Task: estimate the PBE0-D3(BJ)/SMD//B3LYP-D4 result for the aqueous cleavage of the Si-Si bond of Si(OH)3-SiH3 (a cluster model of silicon) by HO2⁻ (keeping its O-O bond) (3 further explicit waters, etchant at 1 mol/L, associative path) (remark: this method missed its lab check).
Answer: product-complex free energy at 25 °C, referenced to the free reactants -78.4 kJ/mol

Q: What does r²SCAN-D4/SMD//B3LYP-D4 give for the aqueous cleavage of the Si-Si bond of Si(SiH3)(OH)2-SiH3 (a cluster model of silicon) by OH⁻ (3 further explicit waters, etchant at 1 mol/L, associative path) (remark: this method missed its lab check)?
A: The product-complex free energy at 25 °C, referenced to the free reactants is -120.5 kJ/mol.

Q: What does r²SCAN-D4/SMD//B3LYP-D4 give for the oxidation of the silicon model compound Si(SiH3)2(OH)–H at the Si–H bond with AcOOH in water (stepwise oxidation mechanism, 3 additional explicit waters, etchant concentration 1 mol/L) (remark: this method missed its lab check)?
A: The product-complex free energy at 25 °C, referenced to the free reactants is -417.4 kJ/mol.

Q: What does DLPNO-CCSD(T)/CBS//B3LYP-D4 plus ωB97M-V/SMD solvation give for Si–Ge bond cleavage in SiH2F-GeH3 (a cluster model of SiGe) by F⁻ in aqueous solution (associative attack at 1 molar etchant, with 3 more water molecules included explicitly) (remark: this method missed its lab check)?
A: The product-complex free energy at 25 °C, referenced to the free reactants is -85.8 kJ/mol.

Task: estimate the LC-ωPBE-D3(BJ)/SMD//B3LYP-D4 result for H3O⁺-mediated Si–O bond hydrolysis in Si(OH)2F–OSiH3 (SiO2 cluster model) in aqueous solution (associative attack at 1 molar etchant, with 6 more water molecules included explicitly) (remark: this method missed its lab check; probably too high, as the hydronium must stay beside the bond).
Answer: product-complex free energy at 25 °C, referenced to the free reactants 39.9 kJ/mol

Q: What does ωB97M-V/C-PCM//B3LYP-D4 give for Si–N bond cleavage by F⁻ in the silicon nitride cluster model SiF3-NH2 in aqueous solution (associative attack at 1 molar etchant, with 3 more water molecules included explicitly) (remark: this method missed its lab check)?
A: The product-complex free energy at 25 °C, referenced to the free reactants is -62.6 kJ/mol.

Q: What does DLPNO-CCSD(T)/CBS//B3LYP-D4 plus ωB97M-V/SMD solvation give for the aqueous Si-Si cleavage reaction between HF and the Si(OH)F2-SiH3 cluster model of silicon (associative attack at 1 molar etchant, with 3 more water molecules included explicitly) (remark: this method missed its lab check)?
A: The product-complex free energy at 25 °C, referenced to the free reactants is -84.6 kJ/mol.

Task: estimate the ωB97M-V/SMD//B3LYP-D4 result for the wet-etch step in which HF and H3O⁺ in water jointly break the Si-O bond of the SiO2 cluster model Si(OH)3-OSiH3 (associative reaction path, 1 M etchant as a preformed complex, 3 added explicit waters) (remark: this method missed its lab check).
Answer: product-complex free energy at 25 °C, referenced to the free reactants 13.3 kJ/mol

Task: estimate the PBE0-D3(BJ)/SMD//B3LYP-D4 result for aqueous-phase Ge–H bond breaking by F⁻ attack on a Ge(GeH3)2F–H cluster representing germanium (associative attack at 1 molar etchant, with 3 more water molecules included explicitly) (remark: this method missed its lab check; a structure keeps a stray imaginary mode).
Answer: product-complex free energy at 25 °C, referenced to the free reactants 22.0 kJ/mol

Task: estimate the ωB97M-V/SMD//B3LYP-D4 result for the NH3-aided reaction of SiF3-NHSiH3 (SiN cluster model) with liquid water to break the Si-N bond (associative attack at 1 molar etchant, with 3 more water molecules included explicitly) (remark: this method missed its lab check).
Answer: product-complex free energy at 25 °C, referenced to the free reactants -62.1 kJ/mol

Task: estimate the ωB97M-V/C-PCM//B3LYP-D4 result for the aqueous cleavage of the Si-Si bond of Si(NH2)3-SiH3 (a cluster model of silicon-rich nitride) by HF (associative attack at 1 molar etchant, with 3 more water molecules included explicitly) (remark: this method missed its lab check).
Answer: product-complex free energy at 25 °C, referenced to the free reactants -155.1 kJ/mol

Task: estimate the LC-ωPBE-D3(BJ)/SMD//B3LYP-D4 result for Hf–O scission in HfO2 by NH2OH(aq) (attacking atom: O, cluster model: Hf(OH)3-OHf(OH)3) (3 added explicit waters, c(etchant) = 1 mol/L, via initial addition of the new group to the metal) (remark: this method missed its lab check; includes the metal's uptake of water; the metal may hold too few waters; forms with a further bridge, which can be much lower, were left out).
Answer: product-complex free energy at 25 °C, referenced to the free reactants -68.9 kJ/mol

Q: What does ωB97M-V/C-PCM//B3LYP-D4 give for the aqueous cleavage of the B-O bond of B(OH)2-OSi(OH)3 (a cluster model of borosilicate glass) by HF2⁻ with NH4⁺ (associative reaction path, 1 M etchant as a preformed complex, 3 added explicit waters) (remark: this method missed its lab check)?
A: The product-complex free energy at 25 °C, referenced to the free reactants is -15.6 kJ/mol.

Task: estimate the ωB97M-V/C-PCM//B3LYP-D4 result for Si–O bond cleavage in Si(OSiH3)F2-OSiH3 (a cluster model of SiO2) by HF2⁻ in aqueous solution (associative attack at 1 molar etchant, with 3 more water molecules included explicitly) (remark: this method missed its lab check).
Answer: product-complex free energy at 25 °C, referenced to the free reactants -9.9 kJ/mol

Q: What does LC-ωPBE-D3(BJ)/SMD//B3LYP-D4 give for the B-O bond-breaking step in the acid hydrolysis of borosilicate glass by aqueous H3O⁺ (cluster model B(OH)F-OSi(OH)3) (associative attack at 1 molar etchant, with 3 more water molecules included explicitly) (remark: this method missed its lab check; probably too high, as the hydronium must stay beside the bond)?
A: The product-complex free energy at 25 °C, referenced to the free reactants is 38.7 kJ/mol.

Task: estimate the PBE0-D3(BJ)/SMD//B3LYP-D4 result for the aqueous cleavage of the B-N bond of B(OH)2-NHB(NH2)2 (a cluster model of boron nitride) by HF with H3O⁺ (associative reaction path, 1 M etchant as a preformed complex, 3 added explicit waters) (remark: this method missed its lab check).
Answer: product-complex free energy at 25 °C, referenced to the free reactants -47.7 kJ/mol

Task: estimate the ωB97M-V/C-PCM//B3LYP-D4 result for the aqueous Si-Si cleavage reaction between HF and the SiH2(OH)-SiH2OH cluster model of silicon (associative attack at 1 molar etchant, with 3 more water molecules included explicitly) (remark: this method missed its lab check).
Answer: product-complex free energy at 25 °C, referenced to the free reactants -125.9 kJ/mol

Q: What does PBE0-D3(BJ)/SMD//B3LYP-D4 give for the aqueous oxidation of the Si-Si bond of SiF-Si across the dimer of a nine-atom cage cut from Si(100) and capped with H (a cluster model of silicon) by HO2⁻ (stepwise oxidation mechanism, 3 additional explicit waters, etchant concentration 1 mol/L) (remark: this method missed its lab check)?
A: The product-complex free energy at 25 °C, referenced to the free reactants is -506.4 kJ/mol.

Task: estimate the r²SCAN-D4/SMD//B3LYP-D4 result for the cleavage of the Si–N bond of the silicon nitride cluster model Si(NH2)3-N(SiH3)2 by H3PO4 in aqueous solution (associative attack at 1 molar etchant, with 3 more water molecules included explicitly) (remark: this method missed its lab check).
Answer: product-complex free energy at 25 °C, referenced to the free reactants -110.7 kJ/mol

Task: estimate the ωB97M-V/SMD//B3LYP-D4 result for Si–O bond cleavage in Si(OSiH3)2F-OSiH3 (a cluster model of SiO2) by NH2O⁻ in aqueous solution (associative attack at 1 molar etchant, with 3 more water molecules included explicitly) (remark: this method missed its lab check).
Answer: product-complex free energy at 25 °C, referenced to the free reactants -31.3 kJ/mol

Q: What does r²SCAN-D4/SMD//B3LYP-D4 give for the aqueous-phase reaction of OH⁻ with SiH2(OH)-SiH2OH (Si cluster model) that breaks the Si-Si bond (associative attack at 1 molar etchant, with 3 more water molecules included explicitly) (remark: this method missed its lab check)?
A: The product-complex free energy at 25 °C, referenced to the free reactants is -148.5 kJ/mol.

Task: estimate the PBE0-D3(BJ)/SMD//B3LYP-D4 result for Hf–O bond cleavage in Hf(OH)3-OHf(OH)3 (a cluster model of HfO2) by F⁻ in aqueous solution (no further explicit waters, etchant at 1 mol/L, a path on which the metal first binds the new group) (remark: this method missed its lab check; includes the metal's uptake of water; the metal may hold too few waters; with so few waters the separated reactants lie too high, so the etchant seems too reactive; forms with a further bridge, which can be much lower, were left out).
Answer: product-complex free energy at 25 °C, referenced to the free reactants -9.3 kJ/mol

Task: estimate the LC-ωPBE-D3(BJ)/SMD//B3LYP-D4 result for the aqueous cleavage of the Si-Si bond of Si(SiH3)(PH2)(OH)-SiH3 (a cluster model of silicon with phosphorus) by F⁻ (3 further explicit waters, etchant at 1 mol/L, associative path) (remark: this method missed its lab check).
Answer: product-complex free energy at 25 °C, referenced to the free reactants -43.6 kJ/mol

Q: What does r²SCAN-D4/SMD//B3LYP-D4 give for the reaction SiH2(OH)-Si(OH)3 + H2O (Si-Si cleavage, aqueous, Si cluster model) (3 additional explicit water molecules, pure water, associative mechanism) (remark: this method missed its lab check)?
A: The product-complex free energy at 25 °C, referenced to the free reactants is -114.2 kJ/mol.

Q: What does PBE0-D3(BJ)/SMD//B3LYP-D4 give for the wet-etch step in which HF in water breaks the Si-Ge bond of the SiGe cluster model SiH(GeH3)F-GeH3 (associative attack at 1 molar etchant, with 3 more water molecules included explicitly) (remark: this method missed its lab check)?
A: The product-complex free energy at 25 °C, referenced to the free reactants is -44.2 kJ/mol.

Q: What does r²SCAN-D4/SMD//B3LYP-D4 give for the aqueous cleavage of the B-N bond of B(NH2)(OH)-NHB(NH2)2 (a cluster model of boron nitride) by F⁻ (associative attack at 1 molar etchant, with 3 more water molecules included explicitly) (remark: this method missed its lab check)?
A: The product-complex free energy at 25 °C, referenced to the free reactants is 24.6 kJ/mol.

Q: What does LC-ωPBE-D3(BJ)/SMD//B3LYP-D4 give for the aqueous cleavage of the Sn-O bond of Sn(OH)3-OIn(OH)2(H2O) (a cluster model of an oxide of In, Ga, Zn or Sn, such as IGZO or ITO) by H3PO4 (3 added explicit waters, c(etchant) = 1 mol/L, via initial addition of the new group to the metal) (remark: this method missed its lab check; includes the metal's uptake of water; the metal may hold too few waters; forms with a further bridge, which can be much lower, were left out)?
A: The product-complex free energy at 25 °C, referenced to the free reactants is -93.5 kJ/mol.

Q: What does PBE0-D3(BJ)/SMD//B3LYP-D4 give for the aqueous cleavage of the Hf-O bond of Hf(OH)3-OY(OH)2(H2O) (a cluster model of doped or mixed HfO2) by HF with H3O⁺ (3 further explicit waters, etchant at 1 mol/L, its parts already together, a path on which the metal first binds the new group) (remark: this method missed its lab check; includes the metal's uptake of water; the metal may hold too few waters; forms with a further bridge, which can be much lower, were left out)?
A: The product-complex free energy at 25 °C, referenced to the free reactants is -169.9 kJ/mol.

Task: estimate the ωB97M-V/C-PCM//B3LYP-D4 result for the aqueous cleavage of the B-O bond of B(OH)2-OSi(OH)3 (a cluster model of borosilicate glass) by water (helped by F⁻) (associative attack at 1 molar etchant, with 3 more water molecules included explicitly) (remark: this method missed its lab check).
Answer: product-complex free energy at 25 °C, referenced to the free reactants -0.7 kJ/mol

Q: What does PBE0-D3(BJ)/SMD//B3LYP-D4 give for the aqueous cleavage of the Si-Ge bond of Si(OSiH3)2(GeH3)-GeH3 (a cluster model of SiGe under its native oxide) by HF2⁻ (3 further explicit waters, etchant at 1 mol/L, associative path) (remark: this method missed its lab check)?
A: The product-complex free energy at 25 °C, referenced to the free reactants is -70.9 kJ/mol.

Q: What does ωB97M-V/C-PCM//B3LYP-D4 give for Ge–Si bond cleavage in Ge(SiH3)(OH)2-SiH3 (a cluster model of SiGe) by F⁻ in aqueous solution (associative attack at 1 molar etchant, with 2 more water molecules included explicitly) (remark: this method missed its lab check)?
A: The product-complex free energy at 25 °C, referenced to the free reactants is -18.4 kJ/mol.

Q: What does ωB97M-V/SMD//B3LYP-D4 give for the cleavage of the Si–N bond of the silicon nitride cluster model Si(OH)3-N(SiH3)2 by HF in aqueous solution (associative attack at 1 molar etchant, with 3 more water molecules included explicitly) (remark: this method missed its lab check)?
A: The product-complex free energy at 25 °C, referenced to the free reactants is -24.8 kJ/mol.